Computed values

## ordered Mg0.75Cd0.25Te [No. 215], substitutional Zn on the Mg site (Zn_Mg), an ordered alloy
DD-RSH-CAM results
remark: a charge may not be stable; a further charge may be stable
highest stable charge: 2 e
lowest stable charge: 0.00 e

## amorphous phase of In-Ga-Zn-O with 5:1:6 cation stoichiometry, Zn atom (bonded to 4 O; 3.09 Å from the defect) at an O vacancy (charge +2; the missing O was bonded to 2 In and 2 Zn; nearest metals Zn at 2.1 Å, In at 2.2 Å, In at 2.6 Å, Zn at 2.8 Å and Zn at 3.1 Å)
LAK on r²SCAN geometries results
remark: such values missed their lab check; a learned potential made the glass
quadrupole coupling C_Q of ⁶⁷Zn: 13.0 MHz

## RuAl [Pm-3m], Mn-O pair (Mn on Al's site and interstitial O), CsCl type structure, 108-site supercell, 3.38 Å apart, sharing no host neighbours, O beside 2 Al and 2 Ru
r2SCAN meta-GGA results
remark: not checked against measurements; the lone Mn would take another site where the host is poor in Ru
binding energy (positive if they attract): -0.076 eV

## α-cristobalite SiO2(101) with 4.9 single silanols per nm², N atom (in C6H16HfN2O; bonded to 2 C and Hf; N-C 1.44 to 1.45 Å, N-Hf 2.16 Å) of the adsorbed product of the step O-Hf(NEtMe)3* + O → O-HfO(NEtMe)2* + NEtMe (earlier: Hf(NEtMe)4 binds at O-H and loses NEtMe as HNEtMe), coverage 0.61 per nm²
r²SCAN ΔSCF on r²SCAN+rVV10 geometries results
remark: not checked against measurements; the product may have lower forms; less sure, as electrons probably drifted into a level that the hole pulls down; about the mean of a spin-split line
core-level N 1s binding-energy shift (relative to N bonded to 2 C and Hf in gaseous Hf(NEtMe)4): 0.99 eV
final-state (screening) part of the N 1s shift (relative to N bonded to 2 C and Hf in gaseous Hf(NEtMe)4): -1.94 eV

## Sn substituting for Ga, with H added, near the a-Al2O3/a-InGaZnO4 interface, 2.5 Å into the amorphous InGaZnO4 from interface 2
HSE06 hybrid DFT results
remark: one site in one model; includes a wider rearrangement of the stack; not checked against measurements
binding energy (positive if bound) relative to a free H atom (charge +1 before and after): 1.30 eV

## Cu diffusion in bulk fcc Ir
r2SCAN meta-GGA results
remark: this method missed its lab check
energy of the substitutional Cu above the most stable state of Cu there: 0.00 eV
energy of the pair of substitutional Cu and a vacancy on Ir sites above the most stable state of Cu there: 1.66 eV

## amorphous phase of In-Ga-Zn-O with 1:2:1 cation stoichiometry, 10 non-hydroxyl O atoms (those within 4 Å of the defect) at interstitial H (charge +1; as a hydroxyl; nearest metals Zn at 2.4 Å, Ga at 2.5 Å, In at 2.7 Å, Zn at 2.8 Å and Zn at 2.9 Å)
r2SCAN meta-GGA results
remark: not checked against measurements; a learned potential made the glass; without the cell's charged background, about 0.2 eV higher per unit of positive charge
mean initial-state O 1s binding-energy shift (relative to the same atoms without the defect): 0.18 eV

## GaAl7N8 [Cm], Bi on Al's site, an ordered alloy, on the 4b site with 4 N neighbours at a mean 1.89 Å, with the pure elements as reservoirs
HSE06 hybrid DFT results
remark: not checked against measurements
formation energy with Fermi level in mid gap: 7.75 eV
most stable charge with Fermi level in mid gap: 0.00 e
formation energy with Fermi level at valence band top (charge +2): 3.30 eV
formation energy with Fermi level at valence band top (charge +1): 5.18 eV
formation energy with Fermi level at valence band top (charge 0): 7.75 eV
formation energy with Fermi level at valence band top (charge -1): 12.47 eV